DFT results

[optB88-vdW//rev-vdW-DF2] reaction Ru(EtCp)2(g) + 5/2 (CH3)3CNH2(g) → Ru(s) + 43/4 C2H4(g) + 5/2 HCN(g) (remark: this method missed its lab check, putting depositions too far uphill): electronic reaction energy = 12.02 eV, reaction free energy with each gas at 1 bar (200 °C) = 3.20 eV, reaction free energy with each gas at 1 bar (300 °C) = 1.58 eV, reaction free energy with each gas at 1 bar (400 °C) = -0.03 eV
[RPBE//rev-vdW-DF2] Mo deposition reaction MoCl4(g) + 4/3 (CH3)3CNH2(g) → Mo(s) + 4/3 CH3C(CH2)CH3(g) + 2/3 N2(g) + 4 HCl(g) (remark: this method missed its lab check, putting depositions too far uphill): electronic reaction energy = 2.23 eV, reaction free energy with each gas at 1 bar (200 °C) = -0.64 eV, reaction free energy with each gas at 1 bar (300 °C) = -1.14 eV, reaction free energy with each gas at 1 bar (400 °C) = -1.63 eV